First-principles data

| Formula | Case | Theory | Remark | Largest eigenvalue of the on-site force-constant matrix (all other atoms held fixed) [eV/Å²] | Intermediate principal value of the onsite force-constant tensor Φii (all other atoms clamped) [eV/Å²] | Minimum principal value of the onsite force-constant tensor Φii (all other atoms clamped) [eV/Å²] |
|---|---|---|---|---|---|---|
| Si | Au_Si-H_i, charge +1, C1 symmetry, atom: the defect's H, with 1 Si and 1 Au as neighbours | r²SCAN | a nearby empty level may soften the modes too much | 8.43 | 4.79 | 0.58 |